DFT results

Ba2Au3Cu (Fmmm), neutral Cu-on-Au antisite (site 1 of 2), 36-atom cell, from the pure elements by HSE06 hybrid DFT (remark: doubtful: it includes the strain energy of another functional's geometry) → E_f 0.96 eV
Ru2CoNiAl4 (P4/mmm), neutral cobalt-site vacancy, 32-atom host supercell by r2SCAN meta-GGA → mean radial shift ⟨Δr⟩ of the defect's first neighbours (negative if inward) -0.008 Å, maximum atomic displacement in the host lattice 0.017 Å
ZrPt5Zn4 (P4/mmm), (110) facet, film thickness 8.2 Å by r2SCAN meta-GGA → γ_surf 1.66 J/m²
Ru3IrNiAl5 (P4mm), gold at the nickel position, 1-in-4 replacement by HSE12s → density of states within about 0.4 eV of the Fermi energy 0.255 states/eV per atom
V2WTa2C5 (R3m), neutral C vacancy (site 3 of 5), 40-atom cell, from the pure elements by DFT (PBEsol) (remark: doubtful: the cells may differ in a second way, such as a distortion that only some of them made, so their differences needn't come from the stated change) → E_f 0.15 eV
Cu6MnO8 (I4/mmm) by r2SCAN meta-GGA → density of states within about 0.4 eV of the Fermi energy 0.349 states/eV per atom, spin polarisation near the Fermi level 6.95 %, highest spin moment of any atom 3.982 Bohr magnetons
PdNiSb (F-43m), silicon at the antimony position, 1-in-8 replacement by r2SCAN meta-GGA → ΔE_sub 0.50 eV
WTe2, sheet by r2SCAN meta-GGA → IP 4.85 eV
Cs2TlCl5 (I4mm), (100) surface, 11.6 Å film by SOGGA (remark: doubtful: it includes the strain energy of another functional's geometry) → γ_surf 0.09 J/m²
WTaAs3 (C2/m), (100) facet, film thickness 11.0 Å by vdW-DF3-opt1 → workfunction 5.00 eV
CuAgAl2STe3 (P1) by MACE-MPA-0 (machine-learned potential) → E_f -0.45 eV/atom
Cs2PoI6 (Fm-3m), (111) facet, film thickness 20.3 Å by r2SCAN meta-GGA → EA 4.13 eV
NbMoB2 (Amm2), tantalum at the niobium position, 1-in-7 replacement by rSCAN → density of states within about 0.4 eV of the Fermi energy 0.362 states/eV per atom
ordered Ag2Te0.5SeS1.5 (C2/m) by PET-OMat-S (machine-learned potential) → compression modulus 66 GPa
6H-BaRuO3 (P6_3/mmc), yttrium at the barium position (site 1 of 2), 1-in-6 replacement by optPBE-vdW → density of states within about 0.4 eV of the Fermi energy 0.670 states/eV per atom
ordered Sn0.25Si0.75 (Pmmn), neutral silicon on the tin site, supercell size: 32 atoms, chemical potential limit: Sn-rich by DFT (PBEsol) → E_f -0.26 eV
Sr2FeTaO6 (P2_1/c) by r²SCAN+rVV10 (remark: not the ground state) → magnetization M 0.50 μB per atom
ordered K1.5Na0.5CuAs (Pm), neutral arsenic self-interstitial, 32-atom host supercell by r2SCAN meta-GGA → total magnetic moment per cell 1 Bohr magnetons, highest spin moment of any atom 0.167 Bohr magnetons
ZrIn2Ga (I4/mmm), (100) surface, 4.1 Å film by DFT (PBEsol) → γ_surf 1.39 J/m²
Sc3In2AlN6 (Pm), neutral nitrogen-site vacancy (site 2 of 6), 48-atom host supercell by r2SCAN meta-GGA → mean radial shift ⟨Δr⟩ of the defect's first neighbours (negative if inward) 0.070 Å, maximum atomic displacement in the host lattice 0.355 Å
TaPd7 (C2/m), lithium at the palladium position (next to 8 Pd and 4 Ta), 1-in-28 replacement by HSE06 hybrid DFT (remark: doubtful) → ΔE_sub 0.30 eV
MgIr4, (110) film, about 13 Å thick ({210} on the underlying cubic axes), with Cu for the outermost Ir by r2SCAN meta-GGA → density of states within about 0.2 eV of the Fermi energy 0.776 states/eV per atom
HfVS2Se2 (Pm), free-standing 2D crystal, 1-layer slab by DFT-LDA (remark: doubtful) → workfunction 5.83 eV
Sr2TiRuO6 (P4/mmm) by MS2 → density of states within about 0.4 eV of the Fermi energy 0.370 states/eV per atom